crystal  symmetry  system  observed  functional  remark  result
TlI-type silver chloride  Cmcm  -  -  PBEsol  -  energy relative to the rock-salt phase 16.22 meV/atom
bismuth bromide (BiBr3)  C2/m  -  -  PBE+D3(BJ)  -  ε(0) 11
PdNi3Ge2Si2  Pm  -  -  PBE  -  enthalpy of formation -0.4 eV atom⁻¹
MgGe2ZrO5  P3m1  +1.5% biaxial strain in the (0001) plane, other dimensions held  -  rVV10  -  average electron effective mass 0.85 mₑ
Ga3P2As  P3m1  -  -  GW (G₀W₀@PBE)  doubtful: the step to a band edge, which was taken from another method's bands, may not hold here  computed bandgap energy 1.7 eV
Al3GaSe6  R3  -  -  MACE-MPA-0 (machine-learned potential)  -  bulk modulus 66 GPa
CoNi2Ge6  I4/mmm  -0.5% biaxial strain in the (001) plane  -  MACE-MPA-0 (machine-learned potential)  -  ΔE vs. the undeformed cell 0.456 meV/atom; mean biaxial stress (tension positive) -0.937 GPa
Ba3ZrTi2O9  P4/mmm  biaxial ε∥ = +1%, (001) plane  -  rigid-ion Morse (force field)  -  atomic volume 14 Å³ per atom
SiWO5  Pm  -  -  PBEsol  -  ρ 5.132 g/cc; mean nearest-neighbour distance 1.737 Å; cell parameter a 4.982 Å; cell length b 3.254 Å; c 6.314 Å; lattice angle β of the conventional cell 112.7 degrees
CoPd  Pm-3m  -  CoPd (phase not stated): saturation moment per atom = 1.16 μB  r2SCAN  -  net magnetization 1.2 μB per atom
antiperovskite Ca3PbO  Pm-3m  -1% uniaxial strain along [110]  -  r2SCAN  -  ρ 5.046 g/cc; mean nearest-neighbour distance 2.611 Å; shortest O nearest-neighbour distance 2.412 Å; longest O bond length in the first coordination shell 2.428 Å; average strain perpendicular to the loading direction 0.160 %
Sr2Ag5Cd5  P-6m2  -  -  r2SCAN  doubtful  density of states N(E) averaged over approximately EF ± 0.4 eV 0.462 states/eV per atom
TaMo3N2  C2/m  -  -  LDA  -  atomic volume 12 Å³ per atom
La3FeAl2O9  P4/mmm  biaxial ε∥ = -1.2%, (001) plane  -  PBEsol  -  perpendicular strain ε⊥ along the (001) normal 0.882 %
FeBiI  Pmn21  -2.25% uniaxial deformation along [001]  -  PBE  -  net magnetization 0.5 μB per atom
AgIn  C2/m  -  -  PBEsol  -  cell parameter a 5.298 Å; cell length b 3.317 Å; c 4.910 Å; ρ 9.205 g/cc; mean nearest-neighbour distance 2.881 Å; lattice angle β of the conventional cell 111.4 degrees